DFT results

BEEF-vdW gives Ag4C2S3O3 (Pm) (remark: doubtful: it relaxed to a cell whose proportions differ from the given one's by over 8%) an electron band mass of 0.71 m_e.
AM05 gives ordered Hg0.25Zn0.75Se0.5Te0.5 (Pm) (remark: doubtful: the gap is so narrow that the bands may be inverted) an electron band mass of 0.04 m_e.
r2SCAN meta-GGA predicts that Rb2SBr4 (I4/mmm) has an electron band mass of 0.72 m_e.
r2SCAN+D3(BJ)-ATM gives Al7NAs6 (R3) an electron band mass of 0.31 m_e.
DFT (PBEsol) gives GaAl2As2Sb (I-4m2) an electron band mass of 0.07 m_e.
r2SCAN meta-GGA gives Mg2Pb5S4Se3 (R3m) an electron band mass of 0.30 m_e.
DFT-LDA predicts that HfS2Br2 (P-1) has an electron band mass of 2.09 m_e.
AM05 predicts that ordered Hg0.2Zn0.8Te (R3m) has an electron band mass of 0.05 m_e.
SCAN+rVV10 gives Al2TeSBr2 (P-1) an electron band mass of 0.47 m_e.
TASK predicts that Ca4SnTe5 (I4/mmm) has an electron band mass of 0.13 m_e.
DFT (PBEsol) gives LiHg2AlSe4 (I-4) an electron band mass of 0.12 m_e.
rSCAN predicts that Ba2MgTeO6 (Fm-3m) has an electron band mass of 0.37 m_e.
r2SCAN+D3(BJ)-ATM gives NaBaTeF (P4/nmm) (remark: doubtful) an electron band mass of 0.97 m_e.
r2SCAN meta-GGA gives Al2GaAs3 (R3) an electron band mass of 0.13 m_e.
DFT (PBEsol) predicts that Pb5Se4Te (R3m) has an electron band mass of 0.35 m_e.
SCAN+rVV10 gives KNaCdSe2 (I-4m2) an electron band mass of 0.19 m_e.
r2SCAN meta-GGA predicts that SrMgO2 (P4/mmm) has an electron band mass of 0.31 m_e.
DFT-LDA gives BiNbO4 (I41/a) an electron band mass of 0.95 m_e.
mBJ gives SrCaLaTaO6 (Cm) an electron band mass of 1.89 m_e.
DFT-LDA gives Cu2ZnSiSe2Te2 (C2) an electron band mass of 0.06 m_e.
rev-vdW-DF2 gives BTeF (R3m) an electron band mass of 0.34 m_e.
r2SCAN meta-GGA gives ordered Cu2Sn0.5Si0.5S3 (Cm) an electron band mass of 0.19 m_e.
WC gives Ca2SrSn2O7 (I4/mmm) an electron band mass of 0.34 m_e.
AK13 predicts that ordered Mg0.25Zn0.75Te0.25S0.5Se0.25 (Amm2) has an electron band mass of 0.26 m_e.